Relaxed structures from a DFT study of these cases:
- an O vacancy with added N near the interface of amorphous ZrO2 on amorphous Al2O3
- an O vacancy near the interface of amorphous ZrO2 on amorphous Al2O3

They can include metastable forms and reference structures, such as a clean host or a free molecule. Learned potentials proposed many of the starting structures, and made any amorphous part.

A periodic cell (Al52NO157Zr40, charge +3), relaxed in r2SCAN:
250
Lattice="11 0 0 0 11 0 0 0 23.5601" pbc="T T T"
Al 3.317 7.086 0.085
O 0.712 4.469 0.156
Zr 0.037 6.519 0.168
Zr 4.626 2.189 0.394
Zr 1.132 9.419 0.355
O 9.609 3.072 0.521
O 7.107 7.237 0.486
O 2.329 0.102 0.572
O 3.746 5.356 0.565
Zr 8.142 1.757 0.803
O 10.143 8.259 1.056
Zr 8.074 8.876 1.063
Zr 4.535 9.932 1.064
O 1.703 7.52 1.331
O 4.407 7.706 1.432
O 8.642 10.91 1.454
O 7.468 4.967 1.552
O 0.857 1.882 1.656
O 6.36 9.774 1.767
Zr 5.391 5.71 1.854
O 4.369 0.999 1.974
O 5.033 3.594 1.988
Zr 0.041 3.736 2.146
O 10.254 5.841 2.128
O 0.796 9.792 2.389
O 7.017 1.567 2.602
Zr 2.108 0.514 2.726
O 3.387 9.786 2.768
O 1.636 4.202 3.142
Zr 10.719 8.013 3.051
O 8.568 8.906 3.121
Zr 3.036 7.835 3.215
Zr 8.361 5.34 3.328
O 3.998 6.066 3.394
O 6.709 6.687 3.357
Zr 7.569 10.764 3.448
Zr 5.248 2.288 3.542
O 9.542 3.586 3.556
O 1.341 7.044 3.935
O 3.392 1.422 4.117
O 9.17 0.774 4.244
O 7.024 3.921 4.171
O 1.029 0.747 4.448
O 9.443 6.951 4.404
O 6.111 9.581 4.429
O 4.457 3.781 4.65
Zr 2.727 4.893 4.627
Zr 7.505 7.935 4.857
Zr 8.453 2.537 5.046
O 10.969 8.929 4.975
O 6.58 1.441 5.197
O 3.542 8.292 5.357
Zr 10.518 10.789 5.496
O 8.536 9.705 5.618
O 7.514 6.023 5.721
O 1.963 3.326 5.822
Zr 2.445 1.359 5.904
Zr 5.89 4.7 5.861
O 1.571 5.845 6.144
Zr 10.881 7.106 6.098
Zr 4.946 9.607 6.13
O 10.065 5.145 6.226
O 10.138 2.173 6.302
O 4.168 5.798 6.255
O 4.268 0.527 6.429
O 7.573 3.482 6.704
O 6.582 8.416 6.679
O 1.43 10.824 6.757
O 4.915 3.283 7.147
Zr 0.534 4.041 7.102
Zr 3.052 7.198 7.122
Zr 6.013 1.59 7.402
O 1.181 8.113 7.399
O 10.077 10.465 7.54
Zr 8.418 5.289 7.561
O 9.418 7.379 7.648
Zr 7.962 9.766 7.569
O 8.007 0.889 7.673
O 6.353 5.444 7.935
O 3.883 8.879 7.919
O 5.984 10.507 7.946
O 1.107 2.241 8.109
Zr 9.822 1.624 8.323
O 9.795 3.794 8.446
O 0.882 5.548 8.508
Zr 0.87 9.886 8.466
Zr 5.053 4.321 8.904
O 4.257 1.257 9.127
O 6.346 2.692 9.244
O 3.804 6.291 9.238
O 3.091 3.737 9.307
O 8.551 9.344 9.518
Zr 4.405 10.199 9.451
O 8.544 5.739 9.576
O 2.356 10.702 9.597
O 10.966 0.484 9.694
Zr 2.217 1.83 9.807
Zr 9.561 7.482 9.891
Zr 1.967 5.263 10.031
O 0.452 8.51 10.133
O 5.883 8.557 10.072
O 9.115 2.159 10.187
O 0.912 3.628 10.586
Zr 9.507 4.134 10.617
Zr 4.671 7.295 10.845
O 5.756 10.956 10.891
Zr 5.516 1.964 10.971
O 5.278 4.286 11.018
O 10.579 6.054 11.124
O 3.491 8.911 11.061
Zr 7.39 9.714 11.2
O 3.61 1.924 11.526
Zr 10.201 0.975 11.552
O 2.412 6.647 11.584
O 8.511 7.896 11.605
O 1.267 1.478 11.835
O 8.209 0.423 11.935
Zr 1.491 8.919 11.899
O 8.066 4.418 12.009
Al 6.384 4.833 12.237
O 6.13 6.616 12.162
O 10.239 2.991 12.346
Al 0.963 3.276 12.337
O 10.907 10.115 12.347
N 2.393 5.529 12.518
O 6.362 2.188 12.85
Al 10.656 6.407 12.865
Al 2.707 1.322 12.97
O 0.939 5.061 12.991
Al 7.533 7.379 13.091
O 6.985 9.139 13.131
O 0.885 7.606 13.332
O 2.099 10.48 13.386
Al 8.023 1.428 13.48
O 2.154 2.985 13.637
O 9.037 6.248 13.629
O 9.806 0.85 13.8
O 4.158 0.709 13.866
O 6.533 4.693 14
Al 2.685 6.63 14.09
O 3.478 8.229 14.078
Al 0.267 10.726 14.104
Al 8.3 4.587 14.152
Al 5.555 1.619 14.365
O 8.568 2.872 14.436
Al 3.557 10.056 14.457
O 4.337 5.948 14.607
O 6.966 0.54 14.65
Al 6.842 9.777 14.792
O 6.772 7.324 14.856
Al 1.58 3.992 15.032
O 0.833 1.211 15.105
Al 10.171 2.174 15.056
Al 4.932 7.619 15.149
Al 5.358 4.694 15.306
O 5.166 9.512 15.325
O 10.815 3.9 15.37
O 1.917 5.743 15.403
O 10.756 9.679 15.413
O 5.159 2.913 15.508
O 8.177 9.218 15.803
O 8.363 5.218 15.94
O 2.957 10.68 15.99
Al 8.156 7.351 16.085
Al 2.134 1.237 16.313
O 2.387 3.097 16.289
O 9.94 7.09 16.339
O 9.565 1.249 16.451
Al 10.156 5.191 16.604
Al 9.28 10.438 16.554
Al 0.016 8.466 16.686
O 4.366 7.437 16.811
O 5.797 4.925 17.055
Al 2.119 6.188 17.138
O 5.171 0.766 17.225
Al 4.297 10.28 17.207
Al 5.426 2.426 17.271
O 1.579 7.89 17.359
O 7.163 2.837 17.5
Al 7.591 4.632 17.491
O 0.586 5.47 17.599
Al 8.449 1.67 17.73
O 7.349 7.17 17.672
O 10.308 9.698 17.818
O 7.982 10.979 17.801
O 2.418 1.456 18.011
O 9.461 4.289 18.037
Al 5.613 7.644 18.007
Al 2.515 3.296 18.074
O 3.132 5.163 18.148
O 5.561 9.384 18.193
O 2.97 10.023 18.444
O 4.365 3.141 18.584
Al 4.869 4.977 18.654
Al 2.103 8.621 18.906
Al 6.943 10.177 18.935
O 1.091 3.507 19.16
O 7.554 5.089 19.238
O 9.07 2.025 19.309
Al 0.07 5.023 19.282
O 5.296 6.591 19.363
Al 10.656 10.345 19.433
Al 2.646 0.443 19.521
Al 7.995 6.901 19.458
O 9.734 6.747 19.65
O 7.683 8.777 19.723
O 0.824 0.574 19.817
Al 8.739 3.793 19.758
O 0.628 8.935 19.832
O 1.101 6.188 20.202
O 3.013 7.88 20.191
O 6.668 0.385 20.27
Al 0.95 2.264 20.41
O 2.713 1.981 20.483
O 5.302 4.413 20.451
Al 3.947 3.186 20.613
Al 10.98 7.502 20.61
O 9.398 10.753 20.563
Al 8.223 1.248 20.715
O 10.176 4.196 20.733
O 3.714 10.593 20.808
Al 2.67 6.27 21.028
O 7.782 3.003 21.051
Al 5.694 6.052 21.179
O 7.272 6.891 21.202
Al 5.263 0.227 21.45
O 2.951 4.491 21.368
Al 7.247 8.632 21.436
Al 3.949 8.828 21.402
O 5.032 2.189 21.619
O 5.656 9.31 21.685
Al 6.345 3.431 21.863
O 4.308 6.915 21.952
O 0.407 2.385 22.109
O 0.067 8.031 22.309
Al 9.52 10.599 22.311
O 8.449 0.977 22.491
Al 10.312 3.821 22.549
O 6.332 5.038 22.613
O 8.409 9.258 22.605
O 1.946 6.319 22.696
O 9.416 5.483 22.939
Al 2.475 4.501 23.134
O 3.117 8.877 23.07
O 0.065 10.92 23.059
O 5.125 0.292 23.229
O 2.739 2.726 23.442
Al 1.252 1.484 23.477
O 6.573 2.664 23.513
Al 7.733 5.702 23.464

A periodic cell (Al52NO157Zr40, charge +2, net moment 1 μB), relaxed in r2SCAN:
250
Lattice="11 0 0 0 11 0 0 0 23.5601" pbc="T T T"
Al 3.301 7.099 0.087
O 0.703 4.479 0.15
Zr 0.026 6.53 0.169
Zr 4.614 2.203 0.394
Zr 1.117 9.432 0.353
O 9.601 3.079 0.521
O 7.076 7.235 0.503
O 2.319 0.113 0.566
O 3.736 5.369 0.562
Zr 8.131 1.763 0.799
O 10.114 8.262 1.055
Zr 8.052 8.883 1.065
Zr 4.513 9.944 1.06
O 1.678 7.536 1.329
O 4.389 7.72 1.434
O 8.623 10.909 1.436
O 7.465 4.969 1.556
O 0.852 1.894 1.652
Zr 5.393 5.725 1.846
O 6.336 9.783 1.771
O 4.35 1.01 1.971
O 5.027 3.604 1.986
Zr 0.039 3.751 2.145
O 10.253 5.841 2.124
O 0.771 9.816 2.377
O 7 1.564 2.584
Zr 2.101 0.531 2.726
O 3.367 9.796 2.77
Zr 10.714 8.032 3.042
O 1.639 4.212 3.138
O 8.549 8.915 3.12
Zr 3.04 7.845 3.244
Zr 8.357 5.34 3.34
O 3.999 6.071 3.389
O 6.702 6.686 3.357
Zr 5.246 2.292 3.541
Zr 7.541 10.766 3.457
O 9.546 3.588 3.555
O 1.332 7.065 3.926
O 3.386 1.44 4.117
O 9.168 0.76 4.21
O 7.026 3.906 4.163
O 1.031 0.749 4.448
O 9.45 6.958 4.392
O 6.098 9.563 4.437
Zr 2.747 4.885 4.62
O 4.475 3.786 4.653
Zr 7.51 7.932 4.858
Zr 8.458 2.52 5.034
O 10.964 8.941 4.966
O 6.589 1.42 5.168
O 3.539 8.261 5.369
Zr 10.507 10.802 5.495
O 8.528 9.704 5.618
O 7.552 6 5.691
O 1.979 3.324 5.81
Zr 2.446 1.35 5.915
Zr 5.921 4.687 5.868
O 1.599 5.85 6.116
Zr 10.904 7.113 6.079
Zr 4.942 9.57 6.149
O 10.116 5.141 6.22
O 10.139 2.112 6.278
O 4.196 5.786 6.273
O 4.267 0.496 6.412
O 7.624 3.473 6.689
O 6.595 8.379 6.679
O 1.422 10.82 6.75
O 4.949 3.274 7.146
Zr 0.591 4.059 7.121
Zr 3.059 7.147 7.17
Zr 6.006 1.555 7.42
O 1.195 8.104 7.389
O 10.076 10.447 7.537
Zr 8.469 5.286 7.553
O 9.448 7.353 7.641
Zr 7.97 9.74 7.578
O 8.003 0.862 7.668
O 6.41 5.423 7.918
O 3.884 8.844 7.939
O 5.989 10.466 7.932
O 1.152 2.25 8.094
Zr 9.826 1.613 8.302
O 9.86 3.793 8.438
O 1.022 5.546 8.498
Zr 0.872 9.869 8.461
Zr 5.105 4.317 8.91
O 4.285 1.224 9.094
O 6.377 2.654 9.216
O 3.154 3.696 9.329
O 3.907 6.25 9.259
O 8.572 9.316 9.521
Zr 4.42 10.181 9.47
O 8.588 5.712 9.575
O 2.363 10.684 9.582
O 10.991 0.496 9.662
Zr 2.227 1.808 9.82
Zr 9.592 7.452 9.943
O 9.096 2.134 10.142
Zr 2.048 5.219 10.074
O 0.443 8.535 10.134
O 5.894 8.537 10.084
Zr 9.523 4.097 10.628
O 0.962 3.628 10.65
O 5.817 10.955 10.847
Zr 4.658 7.31 10.9
Zr 5.548 1.953 10.957
O 5.364 4.204 11.009
O 3.574 9.033 11.144
O 10.617 5.998 11.171
Zr 7.402 9.683 11.2
O 2.363 6.918 11.307
Zr 10.201 0.924 11.528
O 3.634 1.87 11.491
O 8.513 7.868 11.606
O 1.274 1.434 11.819
O 8.224 0.39 11.941
Zr 1.507 8.945 11.905
O 8.1 4.415 12.02
Al 6.412 4.809 12.246
N 2.887 5.958 12.169
O 6.152 6.588 12.159
O 10.201 2.865 12.283
Al 0.917 3.258 12.409
O 10.895 10.083 12.374
O 6.396 2.173 12.838
Al 2.725 1.302 12.943
Al 10.722 6.25 12.944
Al 7.547 7.353 13.102
O 6.984 9.113 13.134
O 0.707 4.827 13.313
O 0.96 7.522 13.29
O 2.084 10.482 13.423
Al 8.052 1.412 13.484
O 2.197 2.924 13.623
O 9.03 6.247 13.657
O 4.203 0.664 13.797
O 9.798 0.828 13.829
O 6.534 4.662 14.013
Al 2.644 6.641 13.983
O 3.487 8.24 14.086
Al 0.258 10.727 14.127
Al 8.306 4.586 14.191
Al 5.57 1.601 14.331
O 8.581 2.866 14.44
Al 3.57 10.06 14.461
O 6.971 0.521 14.65
O 4.313 5.914 14.591
Al 6.83 9.754 14.794
Al 1.484 4.078 14.925
O 6.748 7.309 14.865
O 0.803 1.21 15.129
Al 10.16 2.157 15.11
Al 4.897 7.584 15.147
Al 5.323 4.661 15.295
O 1.91 5.812 15.377
O 5.161 9.506 15.366
O 10.747 9.663 15.424
O 5.156 2.862 15.514
O 10.775 3.838 15.532
O 8.161 9.199 15.812
O 8.352 5.216 15.972
O 3.015 10.791 15.972
Al 8.14 7.331 16.087
O 2.346 3.184 16.234
Al 2.137 1.328 16.276
O 9.921 7.084 16.36
O 9.535 1.221 16.477
Al 10.163 5.188 16.643
Al 9.257 10.418 16.564
Al 0.001 8.455 16.697
O 4.326 7.389 16.811
O 5.771 4.897 17.052
Al 2.147 6.23 17.099
Al 4.295 10.322 17.212
Al 5.425 2.439 17.295
O 5.218 0.769 17.385
O 1.574 7.922 17.361
O 7.168 2.851 17.517
Al 7.569 4.652 17.51
O 0.605 5.516 17.609
Al 8.421 1.65 17.746
O 7.318 7.155 17.673
O 10.282 9.682 17.83
O 7.959 10.962 17.816
O 2.418 1.521 17.98
Al 2.479 3.364 18.024
Al 5.58 7.633 17.997
O 9.476 4.344 18.103
O 3.119 5.191 18.148
O 5.512 9.363 18.196
O 2.938 10.059 18.417
O 4.341 3.166 18.591
Al 4.846 4.984 18.654
Al 2.09 8.65 18.902
Al 6.879 10.192 18.928
O 1.085 3.535 19.161
O 9.057 2.032 19.314
Al 0.057 5.042 19.276
O 7.529 5.099 19.257
O 5.278 6.592 19.366
Al 10.64 10.36 19.427
Al 2.628 0.482 19.485
Al 7.965 6.921 19.464
O 9.701 6.795 19.672
O 7.632 8.793 19.717
O 0.802 0.606 19.773
Al 8.73 3.807 19.769
O 0.625 8.963 19.847
O 1.07 6.206 20.222
O 3 7.894 20.181
O 6.649 0.392 20.282
Al 0.933 2.286 20.4
O 2.691 1.984 20.492
O 5.287 4.42 20.461
Al 3.923 3.195 20.595
Al 10.962 7.531 20.617
O 9.388 10.757 20.568
Al 8.208 1.251 20.716
O 10.167 4.207 20.747
O 3.696 10.605 20.786
Al 2.65 6.285 21.022
O 7.766 3.009 21.053
Al 5.676 6.061 21.182
O 7.247 6.909 21.212
Al 5.234 0.246 21.447
O 2.933 4.505 21.361
Al 7.218 8.652 21.431
Al 3.928 8.845 21.395
O 5.009 2.2 21.614
O 5.629 9.325 21.697
Al 6.324 3.442 21.855
O 4.289 6.927 21.948
O 0.397 2.393 22.105
O 0.059 8.056 22.318
Al 9.504 10.601 22.316
O 8.437 0.982 22.49
Al 10.304 3.83 22.552
O 6.319 5.046 22.618
O 8.385 9.262 22.605
O 1.934 6.332 22.697
O 9.402 5.496 22.943
Al 2.466 4.515 23.127
O 3.101 8.889 23.067
O 0.049 10.932 23.058
O 5.102 0.305 23.227
O 2.728 2.741 23.441
Al 1.242 1.495 23.472
O 6.561 2.669 23.504
Al 7.72 5.708 23.469

A periodic cell (Al52NO157Zr40, charge +1, net moment 2 μB), relaxed in r2SCAN:
250
Lattice="11 0 0 0 11 0 0 0 23.5601" pbc="T T T"
O 0.69 4.495 0.133
Al 3.273 7.124 0.099
Zr 0.011 6.546 0.162
Zr 4.61 2.218 0.409
Zr 1.103 9.452 0.366
O 9.594 3.083 0.515
O 7.047 7.233 0.516
O 2.307 0.13 0.58
O 3.72 5.396 0.562
Zr 8.12 1.766 0.817
O 10.069 8.272 1.041
Zr 8.013 8.899 1.065
Zr 4.468 9.964 1.069
O 1.641 7.551 1.294
O 4.361 7.758 1.44
O 8.59 10.912 1.425
O 7.44 4.968 1.575
O 0.835 1.917 1.661
O 6.299 9.801 1.783
Zr 5.364 5.762 1.854
O 4.335 1.031 1.988
O 5 3.63 1.994
Zr 0.003 3.782 2.137
O 10.208 5.843 2.109
O 0.73 9.828 2.374
O 6.969 1.58 2.595
Zr 2.071 0.573 2.761
O 3.321 9.834 2.771
O 1.639 4.302 3.026
Zr 10.649 8.073 3.033
O 8.496 8.924 3.12
Zr 2.996 7.892 3.298
Zr 8.319 5.337 3.364
O 3.96 6.108 3.374
O 6.662 6.684 3.368
Zr 7.449 10.757 3.473
Zr 5.195 2.327 3.562
O 9.515 3.59 3.568
O 1.247 7.097 3.908
O 3.304 1.558 4.111
O 9.105 0.737 4.191
O 6.976 3.903 4.191
O 9.403 6.957 4.383
O 0.994 0.728 4.482
O 6.034 9.533 4.456
Zr 2.704 4.911 4.563
O 4.44 3.84 4.682
Zr 7.464 7.922 4.867
Zr 8.386 2.5 5.012
O 10.894 8.972 4.959
O 6.52 1.418 5.156
O 3.441 8.254 5.303
Zr 10.424 10.832 5.522
O 1.815 3.354 5.625
O 8.45 9.701 5.628
O 7.54 5.971 5.693
Zr 5.884 4.692 5.936
Zr 2.37 1.384 5.977
Zr 10.909 7.138 6.024
O 1.598 5.881 6.061
Zr 4.816 9.457 6.153
O 4.194 0.416 6.284
O 10.062 1.99 6.287
O 10.176 5.166 6.264
O 4.19 5.829 6.36
O 7.698 3.458 6.701
O 6.527 8.306 6.673
O 1.344 10.842 6.793
Zr 0.711 4.11 7.146
O 4.884 3.25 7.177
Zr 5.812 1.437 7.417
Zr 2.948 6.942 7.434
O 1.122 8.088 7.395
Zr 8.497 5.267 7.539
O 9.391 7.334 7.644
Zr 7.851 9.693 7.579
O 9.96 10.448 7.576
O 7.833 0.814 7.675
O 1.527 2.322 7.917
O 6.435 5.323 7.945
O 5.857 10.368 7.913
O 3.768 8.745 7.991
Zr 9.607 1.622 8.268
O 10.002 3.765 8.431
O 1.509 5.545 8.435
Zr 0.771 9.845 8.452
O 4.006 1.028 8.873
Zr 5.111 4.254 8.991
O 6.204 2.463 9.218
O 4.046 6.125 9.354
O 0.03 0.72 9.545
O 8.448 9.31 9.514
Zr 4.333 10.09 9.52
O 8.59 5.621 9.573
O 3.226 3.634 9.668
Zr 2.24 1.754 9.765
O 2.215 10.437 9.822
Zr 9.496 7.457 9.925
O 8.977 2.178 10.143
O 5.81 8.489 10.123
O 0.18 8.635 10.065
Zr 2.113 5.276 10.295
O 0.844 3.703 10.616
Zr 9.589 4.087 10.63
O 5.865 10.977 10.673
O 2.348 7.269 10.755
Zr 4.538 7.322 11.037
Zr 5.625 1.924 11.096
O 5.544 4.099 11.059
O 10.635 6.06 11.119
Zr 7.332 9.664 11.205
O 3.706 1.637 11.443
O 3.737 9.181 11.418
Zr 10.205 0.901 11.49
O 8.447 7.855 11.6
Zr 1.6 9 11.662
O 1.3 1.464 11.773
O 8.227 0.372 11.948
O 8.213 4.468 12.125
O 6.134 6.582 12.216
O 10.207 2.802 12.289
Al 6.5 4.839 12.282
O 10.944 10.124 12.306
Al 0.923 3.22 12.368
N 3.114 5.691 12.352
Al 2.752 1.254 12.92
O 6.46 2.144 12.932
Al 10.783 6.313 12.89
Al 7.55 7.365 13.129
O 0.746 4.833 13.228
O 1.09 7.522 13.164
O 6.972 9.123 13.164
O 2.119 10.484 13.396
Al 8.104 1.376 13.526
O 2.24 2.921 13.563
O 9.104 6.316 13.68
O 4.243 0.671 13.834
O 9.825 0.788 13.843
Al 2.655 6.678 13.948
O 6.603 4.663 14.044
O 3.55 8.226 14.137
Al 0.312 10.699 14.076
Al 8.389 4.584 14.151
Al 5.616 1.566 14.417
Al 3.59 10.047 14.443
O 8.636 2.854 14.459
O 7.026 0.495 14.712
O 4.362 5.908 14.681
Al 6.858 9.726 14.838
Al 1.543 4.085 14.876
O 6.779 7.332 14.9
O 0.853 1.212 15.086
Al 10.216 2.146 15.095
Al 4.92 7.572 15.195
Al 5.391 4.657 15.318
O 1.923 5.828 15.339
O 5.187 9.514 15.424
O 10.803 9.66 15.405
O 5.206 2.866 15.549
O 10.829 3.853 15.481
O 8.218 9.192 15.828
O 8.408 5.224 15.967
O 3.03 10.774 15.963
Al 8.193 7.321 16.095
Al 2.176 1.323 16.249
O 2.383 3.184 16.2
O 9.971 7.088 16.381
O 9.611 1.232 16.492
Al 10.216 5.191 16.621
Al 9.311 10.428 16.552
Al 0.045 8.464 16.689
O 4.338 7.404 16.86
O 5.831 4.903 17.073
Al 2.2 6.236 17.068
Al 4.337 10.304 17.181
Al 5.471 2.435 17.318
O 5.247 0.766 17.357
O 1.61 7.92 17.355
O 7.217 2.85 17.531
Al 7.625 4.654 17.508
O 0.662 5.502 17.588
Al 8.483 1.661 17.749
O 7.353 7.163 17.682
O 10.332 9.697 17.822
O 8.008 10.976 17.816
O 2.444 1.528 17.957
Al 2.508 3.369 17.997
Al 5.616 7.645 18.02
O 9.526 4.346 18.094
O 3.163 5.182 18.119
O 5.551 9.375 18.208
O 2.976 10.065 18.406
O 4.375 3.162 18.594
Al 4.884 4.987 18.652
Al 2.125 8.656 18.89
Al 6.92 10.208 18.925
O 1.121 3.536 19.152
O 9.095 2.043 19.328
Al 0.099 5.043 19.256
O 7.576 5.103 19.256
O 5.305 6.594 19.377
Al 10.667 10.366 19.43
Al 2.655 0.49 19.466
Al 7.994 6.926 19.467
O 9.729 6.808 19.664
O 7.664 8.805 19.719
O 0.828 0.615 19.762
Al 8.767 3.818 19.775
O 0.659 8.972 19.842
O 1.103 6.218 20.198
O 3.027 7.903 20.175
O 6.671 0.407 20.279
Al 0.958 2.291 20.397
O 2.714 1.99 20.482
O 5.311 4.426 20.459
Al 3.943 3.203 20.59
Al 10.991 7.538 20.606
O 9.414 10.767 20.574
Al 8.229 1.265 20.723
O 10.204 4.225 20.741
O 3.712 10.617 20.779
Al 2.672 6.297 21.022
O 7.795 3.026 21.062
Al 5.686 6.07 21.191
O 7.257 6.919 21.207
Al 5.247 0.258 21.449
O 2.954 4.514 21.361
Al 7.225 8.66 21.423
Al 3.938 8.859 21.396
O 5.028 2.207 21.609
O 5.641 9.34 21.691
Al 6.341 3.447 21.858
O 4.297 6.942 21.954
O 0.405 2.398 22.1
O 0.045 8.064 22.307
Al 9.497 10.606 22.325
O 8.431 0.99 22.495
Al 10.303 3.84 22.547
O 6.324 5.051 22.619
O 8.373 9.271 22.607
O 1.929 6.344 22.68
O 9.383 5.497 22.94
Al 2.461 4.532 23.126
O 3.091 8.91 23.058
O 0.037 10.948 23.068
O 5.084 0.316 23.231
O 2.726 2.757 23.445
Al 1.237 1.512 23.485
O 6.558 2.677 23.512
Al 7.712 5.706 23.496
